Computed values

the gas-phase reaction AsCl3 + NH3 → AsCl2(NH2) + HCl was studied in r²SCAN-D4//PBE0-D3(BJ) (remark: not checked against measurements; the saddle lies below the separated products; the barrier from the reactants' complex may be much higher), where its one-step activation enthalpy at 298 K relative to the separated reactants equals 21.2 kJ/mol.
The etch step CHF3(g) → CHF2 (on 1 Mg and 1 O) + F (on 1 Mg) (CHF3 breaking its C-F bond) on pristine MgO(100) (1.41 nm² cell) was studied in r²SCAN+rVV10 (remark: not checked against measurements), where its pre-reaction adsorption energy (negative = favorable) equals -0.39 eV and its energy of reaction (infinitely separated reactants to product) equals -0.27 eV.
O⁺ fragment ion production via e⁻ + AsO₂H → As(O)H + O⁺ + 2e⁻ in the gas phase was studied in r²SCAN-D4//ωB97X-D3(BJ) (remark: not checked against measurements), where its thermochemical threshold at 0 K equals 17.46 eV.
hydrogen interstitial near the heterointerface of an amorphous HfO₂ film on amorphous InGa₃Zn₂O₈ (0.6 Å into the amorphous InGa3Zn2O8 from interface 2, bonded to 1 O at charge +1, bonded to 1 Ga + 1 Hf at charge -1) was studied in HSE06 (remark: one site in one model; a metastable level; this method missed its lab check), where its E(0/-1) − EV, with EV of amorphous InGa₃Zn₂O₈ equals 1.09 eV, its Ec − E(0/-1), amorphous InGa₃Zn₂O₈ equals 1.77 eV, its E(0/-1) − EV, with EV of amorphous HfO₂ equals 1.01 eV and its Ec − E(0/-1), amorphous HfO₂ equals 4.55 eV.
Within LAK on r²SCAN geometries, an O atom (bonded to 1 Ga and 2 Zn; 2.92 Å from the defect) at interstitial H (charge -1; as a hydroxyl; nearest metals Zn at 2.5 Å, Zn at 2.5 Å, In at 2.6 Å, In at 2.9 Å and In at 3.0 Å) in amorphous InGaZnO_x (In/Ga/Zn molar ratio 4/2/3) (remark: such values missed their lab check; a learned potential made the glass; it may ionize in a larger cell; metals trap two of the electrons, and in HSE06 such forms are almost never as stable as charge +1) is found to have a ¹⁷O C_Q of 4.41 MHz.
Within DD-PBE0 on HSE06 geometries, Cu on Ti's site in tetragonal SrTiO3 (space group I4/mcm) (charge -2, spin 1/2, about C1 symmetry, nucleus: Ti with 6 O at 1.86 to 2.06 Å, 3.84 Å from the atom with the most spin, mean of 2 alike) (remark: hardly checked against measurements for such a metal; some of the distortion may be the host's own) is found to have an A_iso(⁴⁷Ti) of -6.57 MHz and an A_dip(⁴⁷Ti) (A∥ = A_iso + 2A_dip) of -0.94 MHz.
splitting of chemisorbed AlBrCl₂ into adsorbed AlBrCl and a chlorine adatom on Al-terminated Al₃Ti(110) was studied in RPBE//rev-vdW-DF2 (remark: this method puts whole depositions too far uphill), where its ΔE of reaction with adsorbates at infinite separation equals 0.10 eV.
The 13 O atoms (those within 4 Å of the defect) at an O vacancy (charge 0; the missing O was bonded to 1 In, 1 Ga and 1 Zn; nearest metals In at 1.7 Å, Zn at 2.0 Å, Ga at 2.1 Å, Zn at 2.8 Å and Ga at 3.1 Å) in amorphous InGaZnO₄ quenched at 3 K/ps was studied in r2SCAN (remark: not checked against measurements; a learned potential made the glass; it may ionize in a larger cell), where its initial-state ⟨EB(defect) − EB(no defect)⟩ for the O 1s level of the same atoms equals -0.06 eV.
Ru in the Mo Σ17 (530)[001] symmetric tilt GB (bcc) (one solute atom per 0.87 nm²) was studied in PBEsol (remark: the same calculation in r2SCAN missed its lab check), where its segregation energy at the most stable site, relative to a substitutional site in bulk Mo (negative = favorable segregation) equals -1.03 eV.
The vacancy-vacancy pair (V_O–V_O) in baddeleyite-type HfO₂ (charge -1, spin 1/2, on the O site with 4 Hf at a mean 2.20 Å and the O site with 4 Hf at a mean 2.20 Å, about Ci symmetry, nucleus: Hf with 5 O at 2.05 to 2.25 Å, with the most spin, mean of 2 alike) was studied in DD-PBE0 on HSE06 geometries, where its Voronoi spin population of the atom equals 0.273 electrons.
the elementary step *H₂O + *I → *HI + *OH on the Si-terminated (011) surface of IrSi (b < a < c setting) was studied in harmonic transition-state theory on r²SCAN+rVV10//rev-vdW-DF2 (remark: the same calculation in rev-vdW-DF2 missed its lab check on barriers; a lower minimum lies just before the saddle; probably too high; no saddle, and the path may rise further), where its log10 of the site-normalized forward rate constant in s⁻¹ at unit coverages, 200 °C equals 8.4, its log10 of the site-normalized forward rate constant in s⁻¹ at unit coverages, 300 °C equals 9.4 and its log10 of the site-normalized forward rate constant in s⁻¹ at unit coverages, 400 °C equals 10.1.
The band of the twist of BH2 bonded to Ge and Si (mixed with the wag of H bonded to B and Si; one mode per cell) at the reacting site after the step B2H6(g) → BH3* + BH3(g) (at the two atoms of one dimer (bare Si and bare Ge)) on Si(001)-(2×1):H surface (termination intact outside the sites involved) (2.4 nm² cell) was studied in PBEsol (remark: not checked against measurements; the product may have lower forms), where its surface-normal component of the infrared intensity per cell equals 0.0 km/mol.
wurtzite ZnO containing 50 at.% magnesium relative to total cations ((0001) film at 0% biaxial strain, one quasi-random Zn24Mg24O48 cell, uniform polarization reversal through the layered hexagonal structure) was studied in r²SCAN+rVV10 (remark: not checked against measurements), where its energy barrier to polarisation reversal, ΔEb equals 170.8 meV per formula unit and its energy of the switched state relative to the initial state, with the dopant sites unchanged equals 0.0 meV per formula unit.
scission of surface-bound SiF₃CH₃ into surface-bound CH₃ and SiF₃ on W(110) was studied in rev-vdW-DF2 (remark: not checked against measurements), where its ΔE of reaction with adsorbates at infinite separation equals -1.13 eV.
Within HSE06 ΔSCF on r²SCAN geometries, an interstitial H atom in corundum (Al₂O₃) (charge +1, atom: O with 1 H at 1.00 Å and 4 Al at 1.93 to 2.19 Å, 1.0 Å from the defect) (remark: such values missed their lab check; r2SCAN's shift here is over 25% off that measured for like bonds) is found to have a ΔEB(O 1s) relative to the perfect crystal of 2.54 eV.
Within PBEsol, W5/Cu(100) (lowest form found, unreacted with the surface) (remark: the same calculation in r2SCAN+rVV10 missed its lab check; rests on an intact structure that is metastable against reacting with the surface) is found to have an energy gain per atom on clustering of isolated adatoms (positive if clustering is favourable) of 2.68 eV, a detachment energy of one atom to an isolated adatom of 2.91 eV, an energy per metal atom referenced to the bulk phase of the metal of 2.31 eV, a cohesive energy per atom of the adsorbed cluster, including its bonding to the surface, vs. free atoms (positive = bound) of 6.83 eV and a fragmentation energy, N → 3 + 2 atoms, both fragments adsorbed of 3.04 eV.
the gas-phase dissociative ionization e⁻ + n-C3F7OCH3 → C2F5 + CH3OCF2⁺ + 2 e⁻ (parent molecule: heptafluoropropyl methyl ether) was studied in r²SCAN-D4//ωB97X-D3(BJ), where its thermochemical threshold at 0 K equals 10.86 eV.
antiperovskite AlCLa₃ (r2SCAN structure) was studied in HSE06, where its ρλ at constant λ equals 41.3 ×10⁻¹⁶ Ω m².
gaseous ZnH(OSiMe3) (name: hydrido(trimethylsiloxo)zinc) was studied in ωB97M-V//ωB97X-D3(BJ), where its change in cation energy upon geometry optimization from the neutral structure equals -0.80 eV.
Within a collision-limit estimate on r²SCAN-D4//PBE0-D3(BJ), the gas-phase reaction Zr(NMe2) → Zr + NMe2 (remark: not checked against measurements; a ground state's spin is unsure; spin-orbit coupling is treated only roughly) is found to have a log10(k∞,max/s⁻¹) at 200 °C of -19.4, a log10(k∞,max/s⁻¹) at 300 °C of -13.1 and a log10(k∞,max/s⁻¹) at 400 °C of -8.6.
an nitrogen vacancy in a TaN(001)/a-HfO₂/TaN(001) electrode stack (in the electrode's outer plane at interface 1, at a site bonded to 1 Hf + 5 Ta, 8.0×10¹³ per cm²) was studied in PBEsol (remark: one site in one model; not checked against measurements), where its formation energy with the electron reservoir at the electrode Fermi level and N₂ molecules as the atomic reservoir equals 2.64 eV.
Nb (space group Im-3m) (r2SCAN structure) was studied in r²SCAN + Boltzmann transport with a constant mean free path (remark: this method missed its lab check), where its 1/(e·abs(mean RH)) at 295 K equals 6.58 ×10²² cm⁻³ and its Hall mobility per nm of mean free path at 295 K equals 2.39 cm2/V·s.
The reaction O-H* + Si2Cl6 → O-Si(SiCl3)Cl2* + HCl at a full inhibitor layer of (dimethylamino)trimethylsilane (bound by SiMe3(NMe2) + H* → SiC3H9* + C2H7N; 0.7 per nm²) on methylated a-SiO₂ representing SiOCH, with surface densities of 2.8 nm⁻² for Si-CH₃ and 1.4 nm⁻² for OH (1.45 nm² cell) was studied in r²SCAN+rVV10 (remark: one patch of a glass that a learned potential made; the slab may have a lower form), where its atoms-in-molecules (AIM) charge of the reacting O atom at the transition state equals -1.57 e, its atoms-in-molecules (AIM) charge of the reacting H atom at the transition state equals 0.63 e, its atoms-in-molecules (AIM) charge of the reacting Si atom at the transition state equals 2.21 e and its atoms-in-molecules (AIM) charge of the reacting Cl atom at the transition state equals -0.67 e.
An O atom (neighbours In at 2.07 Å (which has 6 O), In at 2.16 Å (4 O), In at 2.28 Å (6 O), In at 2.51 Å (6 O); 3.25 Å from the defect) at an O vacancy (charge +1; the missing O was bonded to 2 In and 1 Ga; nearest metals In at 1.9 Å, In at 2.0 Å, Ga at 2.8 Å, In at 3.2 Å and In at 4.0 Å) in amorphous In-Ga-Zn oxide (In:Ga:Zn = 4:1:1) was studied in r2SCAN (remark: a learned potential made the glass; it may ionize in a larger cell; this form is never the stable one in HSE06), where its local s spin magnetization inside the PAW sphere equals 0.004 electrons and its p-orbital spin population in the atom's PAW sphere equals 0.038 electrons.
the gas-phase reaction HfI4 + Si(OCH3)(OSiH3)3 → Hf(OSi(OSiH3)3)I3 + CH3I (second reactant: a molecular model of a methoxy group; surface modeled: silica) was studied in PBE0-D3(BJ)//ωB97X-D3(BJ) (remark: not checked against measurements; another of the model's groups binds in the highest saddle, which may lie too low), where its activation enthalpy ΔH‡ at 298 K for the singlet pathway from isolated reactants equals 115.8 kJ/mol.
Within transition-state theory on optB88-vdW//r²SCAN+rVV10, the reaction MoCp2H2 → MoH(C5H5)2* + H* (MoCp2H2 = bis(cyclopentadienyl)dihydridomolybdenum) on Cu₂O(100) surface bearing 5.6 bridging OH groups per nm², representing the native oxide of copper (1.43 nm² cell, gas at 10 Pa) (remark: r2SCAN+rVV10 missed its lab check on sticking probabilities; a lower path may exist) is found to have an Arrhenius activation energy for reaction from the adsorbed state (250 °C) of 1.66 eV, a common logarithm of the forward reaction rate coefficient (per second, from the adsorbed state) at 250 °C of -3.7, a common logarithm of the rate coefficient for the reverse process (per second) at 250 °C of -1.5 and a log10 of forward reaction events per site per second at 250 °C, disregarding the reverse reaction of -7.4.
Within r²SCAN on r²SCAN+rVV10 geometries, a surface Ru atom (bonded to H, O and 9 Ru; 1.1 Å below the adsorbate-free surface's top heavy atom) beside the adsorbed product of the step RuCp2 → C10H9Ru* + H* (RuCp2 dissociates at a C-H bond of a ring) on Ru(0001), with a quarter layer of O in hcp hollows (2×2) (coverage 0.99 per nm²) (remark: the product may have lower forms) is found to have a Ru Bader charge (ground state) of 0.27 e and a Bader charge of Ru with the core hole (hole charge included) of -0.05 e.
An O atom (bonded to 2 In and 2 Ga; 3.30 Å from the defect) at an O vacancy holding one H (charge +1; as H on metal; the missing O was bonded to 2 In and 1 Ga; nearest metals Ga at 1.9 Å, In at 2.2 Å, In at 2.4 Å, Ga at 3.0 Å and Ga at 3.4 Å) in In-Ga-O in the amorphous phase (In:Ga at. ratio 1:2) was studied in r2SCAN (remark: such values missed their lab check; a learned potential made the glass), where its ¹⁷O C_Q equals 2.34 MHz and its EFG tensor asymmetry equals 0.76.
F on O's site in a stack of amorphous HfO2 between Ti3AlC(001) electrodes (8.6 Å from the electrode's outer plane at interface 1, in the amorphous HfO2, at a site bonded to 3 Hf, 7.2×10¹³ per cm²) was studied in LAK (remark: one site in one model; includes a wider rearrangement of the stack; far spins add noise; not checked against measurements), where its E^f at EF of the metal electrode, vs. F₂ and O₂ molecules equals 0.36 eV.
the reaction Pt(MeCp)* → Pt* + (MeCp)* on Si-terminated PtSi(011) (axes b < a < c) was studied in rev-vdW-DF2 (remark: the saddle is mainly another motion than the bond's breaking), where its stretched Pt-C bond length in the TS geometry (bond breaking) equals 2.57 Å, its magnitude of the imaginary frequency at the transition state in the rigid-slab approximation equals 88 cm^-1, its net Bader charge on the adsorbate in the activated complex equals -1.10 e and its ZPE difference between transition state and initial state equals -0.04 eV.
a two-atom system of uncharged Zn and Ga in free space (lowest electronic state found, relative to the separate atoms) was studied in scalar-relativistic r²SCAN (remark: not checked against measurements), where its interaction energy at a separation of 0.25 Å equals 9562.1 eV, its interaction energy at a separation of 0.3 Å equals 6269.9 eV, its interaction energy at a separation of 0.35 Å equals 4202.3 eV, its interaction energy at a separation of 0.4 Å equals 2838.5 eV, its interaction energy at a separation of 0.45 Å equals 1988.0 eV and its interaction energy at a separation of 0.5 Å equals 1442.5 eV.
the gas-phase dissociative ionization e⁻ + Mg(O2CH) → Mg + O2CH⁺ (rearranged) + 2 e⁻ was studied in PBE0-D3(BJ)//ωB97X-D3(BJ) (remark: not checked against measurements), where its thermochemical threshold at 0 K equals 11.28 eV.